Computed values

Task: estimate the HISS result for an O vacancy with 2 Y in place of 2 Hf beside it near the interface of monoclinic HfO2(001) on amorphous SiO2 (0.2 Å into the monoclinic HfO2 from interface 1) (remark: one site in one model; one charge is only metastable; the defect moves or rebonds away from this site; the same calculation in HSE06 missed its lab check).
Answer: CTL (0/-1) relative to the m-HfO2 VBM 7.96 eV